Simulation summary

According to r2SCAN, an O atom (neighbours Zn at 1.94 Å (which has 4 O), In at 2.01 Å (5 O), In at 2.10 Å (6 O), Zn at 2.19 Å (4 O); 2.2 Å from the defect) at an O vacancy (charge +2; the missing O was bonded to 2 In, 1 Ga and 1 Zn; nearest metals Zn at 2.1 Å, In at 2.4 Å, Ga at 2.5 Å, In at 2.7 Å and Zn at 3.3 Å) in a-InGaZnO (In:Ga:Zn = 3:1:1) (remark: not checked against measurements; a learned potential made the glass; includes a lasting rearrangement of the glass; without the cell's charged background, about 0.2 eV higher per unit of positive charge; with the core hole its sign may differ) has an O 1s BE shift (initial state only) vs. mean O BE of the defect-free film of 0.34 eV and an initial-state chemical shift of the O 1s XPS binding energy from the same atom's defect-free value of 0.67 eV.

According to LC-ωPBE, a Ge dangling bond (backed by three Ge) near the interface of GeO2 on Ge(001) (1.5 Å into the Ge from interface 2, total charge 0, reaction: Ge• + HF → Ge-F + H) (remark: one path at one site in one model; the released atom ends up bonded, not free; the reactants have a lower arrangement; not checked against measurements) has an energy change from the isolated neutral dangling bond and gaseous HF to the initial state of 0.10 eV.

According to DD-PBE0, H interstitial in amorphous In-Ga-Zn-O (In:Ga:Zn = 2:1:3) (remark: a learned potential made the glass; not checked against measurements; leaves out levels buried in the valence band; some of its traps are shallow in r2SCAN, and may ionise in a larger cell) has a standard deviation over sites of the filled Kohn-Sham defect level (charge -1, as a hydroxyl beside two trapped electrons) of 0.48 eV.

At the ωB97M-V//ωB97X-D3(BJ) level, gaseous Ru(C6H6)(chd) (name: (benzene)(1,3-cyclohexadiene)ruthenium) shows an energy of the relaxed cation relative to the cation at the neutral geometry of -0.64 eV.

At the HSE06 level, Ga on Si's site next to interstitial C in diamond cubic Si (space group Fd-3m) (net spin 0 μB at charge +1 and 1 μB at charge 0, in a metastable form at charge 0) (remark: it has rearranged away from the named sites; such energies were too low in their lab check) shows an E$_{abs}$ for electron photoemission to the conduction band from q = 0 (vertical) of 0.69 eV and an E$_{em}$ for hole capture at q = 0 (vertical, if radiative) of 0.45 eV.

According to r²SCAN+SOC, aluminum diboride (space group P6/mmm, no. 191) (remark: not checked against measurements) has a ρλ along the a axis at constant λ of 11.2 ×10⁻¹⁶ Ω m², a c-axis ρ₀λ figure of merit in the constant-mean-free-path approximation of 6.73 ×10⁻¹⁶ Ω m² and a direction-averaged ρ₀λ product (constant mean free path approximation) of 9.16 ×10⁻¹⁶ Ω m².

According to BEEF-vdW on rescaled rev-vdW-DF2 geometries, platinum incorporated substitutionally at one site in the highest atomic plane of the stepped iridium (211) surface (remark: the same calculation in rev-vdW-DF2 missed its lab check on pure metals) has an energy to replace one iridium atom with platinum using the elemental solids as reservoirs of -0.59 eV and an energy change on moving the impurity to this site from an equivalent site 4.6 Å below the surface of -0.88 eV.

At the r²SCAN+rVV10 level, BaTiO$_{3}$ (perovskite) with vacancy concentrations of 1/8 V_Ba and 1/8 V_O per formula unit (lowest arrangement found, stress-free, space group Cm, pseudocubic axes a ≤ b ≤ c) (remark: this method missed its lab check; the cell is polar, so this may be a frozen ferroelectric's response) shows a soft phonon frequency for polarization along a of 196 cm⁻¹, a soft-mode frequency ω$_{s}$ in the b direction of 196 cm⁻¹, a soft phonon frequency for polarization along c of 168 cm⁻¹, a Δε$_{soft}$/ε$_{ion}$ along a of 0.18, a b-axis soft-mode contribution normalized to the b-axis ionic dielectric constant of 0.18 and a fractional soft-mode contribution to ε$_{ion}$ along c of 0.18.

At the r²SCAN+rVV10 level, AlN, layered hexagonal, buckling suppressed by constraint, cation-site dopants Zn (8.33%) and V (4.17%) (stress-free, one quasi-random Al42Zn4V2N48 cell) shows an average AIM (Bader) charge of Al of 2.53 e, an average AIM (Bader) charge of Zn of 1.17 e, an average AIM (Bader) charge of V of 2.02 e and an average AIM (Bader) charge of N of -2.39 e.

At the ωB97M-V/SMD//B3LYP-D4 level, transition state 2 of the aqueous SiF$_{3}$-N(SiH$_{3}$)$_{2}$ + H$_{2}$SO$_{4}$ reaction (Si-N cleavage, silicon nitride cluster model) (3 further explicit waters, etchant at 1 mol/L, its parts already together, associative path; at this point: H transfer) shows a Wiberg bond index of the Si–N bond to the leaving group of 0.63, an IAO charge on the central Si atom of 1.99 e and an IAO atomic charge on the departing N atom of -1.23 e.

According to ωB97X-D3(BJ), gaseous Ge(SH)3 (name: tris(sulfanyl)germanium) has a Ge Hirshfeld charge of 0.22 e, a Hirshfeld charge on each SH ligand of -0.07 e, an integrated spin density on the Ge atom (Hirshfeld partitioning) of 0.54 and a Hirshfeld spin population on each sulfanyl ligand of 0.15.

At the LAK on r²SCAN geometries level, a Zn atom (bonded to 4 O; 2.38 Å from the defect) at interstitial H (charge -1; as H on metal; nearest metals In at 2.0 Å, In at 2.0 Å, Zn at 2.4 Å, Zn at 2.8 Å and In at 3.6 Å) in amorphous In-Ga-Zn oxide (In:Ga:Zn = 5:1:3) (remark: such values missed their lab check; a learned potential made the glass; usually not the lowest form at this charge) shows a QCC C_Q for Zn-67 of 16.7 MHz.

At the HSE06 ΔSCF on r²SCAN geometries level, an In atom (neighbours O at 2.05, 2.09, 2.14, 2.18 and 2.32 Å; nearest metal Zn at 2.99 Å; 2.54 Å from the defect) at an O vacancy (charge +2; the missing O was bonded to 3 In and 1 Zn; nearest metals Zn at 2.1 Å, In at 2.2 Å, In at 2.5 Å, In at 2.7 Å and Zn at 3.4 Å) in In-Zn-O in the amorphous phase (In:Zn at. ratio 1:1) (remark: not checked against measurements; a learned potential made the glass; without the cell's charged background, about 0.2 eV higher per unit of positive charge) shows a ΔBE(In 3d) relative to the In mean in the defect-free film of 0.39 eV.

According to LDA, wurtzite GaN alloyed with Gd at 41.7% of the cation sites (stress-free, one quasi-random Ga28Gd20N48 cell) (remark: not checked against measurements) has a clamped static relative permittivity perpendicular to the c axis of 12.82 and a static k value along c at fixed strain of 15.48.

At the r²SCAN+rVV10//PBE0-D3(BJ) level, the gas-phase reaction Al(CH3CH(CH2)CH3)2(CH3) → Al(CH3CH(CH2)CH3)(CH3)2 + CH3CHCH2 (remark: the same calculation in ωB97M-V missed its lab check on main-group barriers) shows an activation enthalpy at 298 K (one step) of 126.5 kJ/mol.

At the B2GP-PLYP-D3(BJ)//ωB97X-D3(BJ) level, the gas-phase dissociation Fe(CO)3(OH2) → Fe(CO)2(OH2) + CO (remark: not checked against measurements; spin-contaminated) shows a ΔE$_{diss}$(0 K) of 1.85 eV.

According to RPBE on rescaled PBEsol geometries, a free-standing 0.4 nm thick (111) film of Co (space group Fm-3m) (2 atomic layers, 300 K, current along [10-1]) (remark: not checked against measurements) has a ballistic conductance per unit width for a Fermi level shift of -0.2 eV of 6.59 G₀/nm, a ballistic conductance per unit width for a Fermi level shift of -0.1 eV of 6.91 G₀/nm, a ballistic conductance per unit width for a Fermi level shift of +0.1 eV of 6.25 G₀/nm and a ballistic conductance per unit width for a Fermi level shift of +0.2 eV of 6.01 G₀/nm.

According to harmonic transition-state theory on optB88-vdW//rev-vdW-DF2, the reaction Al(iPr-amd)I* → Al(iPr-amd)* + I* on Al-terminated θ-CuAl2(001) (iPr-amd: N,N'-diisopropylacetamidinate) (remark: the same calculation in rev-vdW-DF2 missed its lab check on barriers) has a log10 of the forward rate constant in s⁻¹ at 200 °C of 8.0, a log10 of the forward rate constant in s⁻¹ at 300 °C of 8.8, a log10 of the forward rate constant in s⁻¹ at 400 °C of 9.4 and a common logarithm of the rate constant of the back reaction in s⁻¹ per site, at 300 °C and unit coverages of 11.6.

At the HSE06 level, a W-for-Hf substitution (W$_{\mathrm{Hf}}$) in HZO (space group Pc, no. 7) (net spin 1 μB at charge +1 and 2 μB at charge 0) (remark: such values missed their lab check) shows a Franck–Condon energy E$_{FC}$ in final charge state +1, from the ground-state geometry of initial charge state 0 of 0.94 eV, a Huang–Rhys factor S for relaxation in charge state +1 from the geometry of charge state 0 of 17, an effective phonon energy ħΩ in charge state +1, along the +1/0 configuration coordinate of 48 meV, a Franck–Condon energy E$_{FC}$ in final charge state 0, from the ground-state geometry of initial charge state +1 of 0.94 eV, a Huang–Rhys factor S for relaxation in charge state 0 from the geometry of charge state +1 of 18 and an effective phonon energy ħΩ in charge state 0, along the +1/0 configuration coordinate of 47 meV.

At the RPBE ΔSCF on r²SCAN+rVV10 geometries level, a surface Co atom (bonded to H and 7 Si; 0.6 Å below the adsorbate-free surface's top heavy atom) beside reacted SiH(NMe2)3 (split into C6H18N3Si (on Co and Si) and H (on Co)) on adsorbate-free CoSi$_{2}$(111) cut to expose an intact Si-Co-Si sandwich layer (coverage 0.91 per nm²) (remark: its lab check passed, but had no case like this; other products may be lower) shows a Co 2p3/2 core-level shift with respect to the substrate line of -0.01 eV.

At the LC-ωPBE-D3(BJ)/SMD//B3LYP-D4 level, Si–O bond cleavage in the silicon oxynitride cluster model Si(NH$_{2}$)$_{2}$(OH)-OSiH$_{3}$ by HF in aqueous solution (3 further explicit waters, etchant at 1 mol/L, associative path) (remark: this method missed its lab check) shows a ΔG(separated reactants → adduct IM3) at 25 °C of -52.0 kJ/mol, a Gibbs energy of the Si–F bond-forming transition state TS4 referenced to infinitely separated reactants at 25 °C of -17.0 kJ/mol, a free energy of the adduct INT4 relative to the isolated reactants at 25 °C of -70.9 kJ/mol, a ΔG(TS5, Si-O breaking) at 25 °C relative to separated reactants of 4.4 kJ/mol and a Gibbs free energy change from the separated reactants to the product complex at 25 °C of -37.2 kJ/mol.

According to HSE06 + Boltzmann transport with a constant relaxation time, Al$_{3}$Zr$_{2}$ (space group Fdd2, no. 43) (r2SCAN structure, axes c < a < b) (remark: the same calculation in r2SCAN missed its lab check on Hall coefficients for a constant mean free path; so anisotropic that a polycrystal's value can lie far from the mean) has a low-field ordinary Hall constant at 295 K for a field applied along the a direction (positive if hole-like) of 3.53 ×10⁻¹⁰ m³/C, an ordinary Hall effect (OHE) coefficient in a weak b-axis magnetic field at 295 K (negative for electrons) of 3.00 ×10⁻¹⁰ m³/C, a 295 K low-field ordinary Hall coefficient (B along c, electrons negative, holes positive) of 5.28 ×10⁻¹⁰ m³/C and an orientation-averaged normal Hall coefficient at 295 K (low field, negative for n-type conduction) of 3.94 ×10⁻¹⁰ m³/C.

At the r2SCAN level, Cl on O's site next to Cl on O's site in alpha-Al2O3 (space group R-3c) (charge +2) (remark: such values missed their lab check, which had only other elements) shows a defect-induced change in the 2p binding energy of one aluminum atom 4.3 Å from the center of the defect (initial-state model, relative to the perfect crystal) of 0.73 eV.

According to r²SCAN-D4/SMD//B3LYP-D4, the aqueous cleavage of the B-N bond of B(NH2)(OH)-NHB(NH2)2 (a cluster model of boron nitride) by acid hydrolysis with H3O⁺ (3 further explicit waters, etchant at 1 mol/L, associative path) (remark: this method missed its lab check; the change with temperature is unreliable; probably overstates the barrier, as another protonated group would leave first) has a log10 of the per-bond transition state theory rate in s⁻¹ at 80 °C in 1 M etchant of 7.8 and a log10 of the per-bond transition state theory rate in s⁻¹ at 160 °C in 1 M etchant of 7.9.

At the PBE0-D3(BJ)//ωB97X-D3(BJ) level, gaseous Te(SH)⁺ (triplet, cation of: (sulfanyl)tellurium) (remark: the singlet is spin-contaminated, so the true gap may differ much; a ground state's spin is unsure) shows a ΔE$_{elec}$(singlet − triplet) of 0.14 eV.

At the HISS level, a Si dangling bond (backed by three Si, a model of the Pb1 centre) near the interface of SiO$_{2}$ on (001)-oriented Si (0.7 Å into the Si from interface 2, Fermi level at the VBM of Si, against H2 molecules) (remark: one site in one model; not checked against measurements) shows a formation energy in charge state +1, referenced to the H-passivated site of 1.33 eV, a formation energy in charge state 0, referenced to the H-passivated site of 1.28 eV and a formation energy in charge state -1, referenced to the H-passivated site of 2.56 eV.

At the LDA on r²SCAN+rVV10 geometries level, La in place of Ba at the 180° domain wall on (100) in tetragonal BaTiO3 (with a and b clamped to SrTiO3, charge +1, defect at (0, 0, 0) of the non-polar parent's cell, one defect per 65 Å² of wall, wall moving held flat) (remark: not checked against measurements; the defect partly reverses its neighbours; uncorrected for its images' field, which can attract the wall; may not be converged with the cell's length) shows a barrier to the wall stepping through the defect in the more favorable direction of 0.247 eV, an energy barrier for the DW to step through the point defect, hard direction of motion of 0.369 eV, an overall energy barrier for the domain wall to pass the defect, easier direction of 0.369 eV and an overall energy barrier for the domain wall to pass the defect, harder direction of 0.370 eV.

At the rev-vdW-DF2 level, parallel-stacked bilayer GaSe in the AbbA BccB configuration (sites lettered from the bottom, anions in capitals) (remark: not checked against measurements) shows a change in electrostatic potential from the bottom vacuum to the top vacuum of -24.9 mV, an interlayer shear mode frequency in the rigid-layer approximation of 13.3 cm⁻¹, a rigid-layer compressional mode frequency of 24.8 cm⁻¹ and an atom-averaged electrostatic potential of the upper layer minus that of the lower layer of -25.4 mV.

At the TASK level, Ga on Hf's site near the interface of amorphous HfO2 on amorphous InGaZn4O7 (6.1 Å into the amorphous HfO2 from interface 1, at a site bonded to 7 O) (remark: one site in one model; a metastable level in HSE06; includes a wider rearrangement of the stack; the same calculation in HSE06 missed its lab check) shows a thermodynamic transition level ε(+1/0) relative to the valence band maximum of amorphous InGaZn$_{4}$O$_{7}$ of 0.75 eV.

According to RPBE//rev-vdW-DF2, the reaction cyclo[C(CH(CH3)2)CH(O)CHC(CH3)CHCH]* → cymene* + O* on Ru(0001) (cymene: p-cymene) (remark: not checked against measurements) has a reaction energy with each species adsorbed separately of -1.41 eV.

According to r2SCAN, an O atom (bonded to 2 In and 2 Zn; to 2 In and 1 Zn without the defect; 3.97 Å from the defect) at an O vacancy holding two H (charge +2; as one H on metal and a hydroxyl; the missing O was bonded to 2 Ga and 1 Zn; nearest metals Ga at 1.8 Å, Zn at 1.9 Å, Ga at 2.0 Å, Ga at 3.2 Å and Ga at 3.4 Å) in a-InGaZnO (In:Ga:Zn = 1:1:4) (remark: not checked against measurements; a learned potential made the glass; without the cell's charged background, about 0.2 eV higher per unit of positive charge; with the core hole its sign may differ) has an O 1s BE shift (initial state only) vs. mean O BE of the defect-free film of 0.32 eV and an initial-state chemical shift of the O 1s XPS binding energy from the same atom's defect-free value of -0.01 eV.

At the HSE06 on r²SCAN geometries level, an O atom (bonded to 2 In and 2 Zn; to 1 In and 2 Zn without the defect; 3.60 Å from the defect) at interstitial H (charge -1; as H on metal; nearest metals Zn at 1.6 Å, Zn at 1.7 Å, Ga at 2.8 Å, Zn at 3.3 Å and Ga at 3.3 Å) in a-InGaZnO (In:Ga:Zn = 2:1:2) (remark: such values missed their lab check; a learned potential made the glass; usually not the lowest form at this charge; the sign means little, as η is near 1) shows a ¹⁷O quadrupolar coupling constant C_Q of 3.44 MHz.